Crystal & Symmetry & System & Functional & Result \\
\hline
V2Ni3 & Cmcm & - & r2SCAN+rVV10 & net magnetization 0.40 Bohr magnetons per atom \\
hexagonal URhAl & P$\bar{6}$2m, hexagonal & Ir substituting for Rh (Ir$_{\mathrm{Rh}}$) (next to 6 Al and 3 U), 1 in 9 & GGA-PBEsol & DOS within ~0.4 eV of E$_{F}$ 1.713 states/eV per atom; spin polarization P close to the Fermi level 51.56 %; total magnetization of the cell 16.11 μ_B; highest spin magnetic moment among all atomic sites 1.575 μ_B \\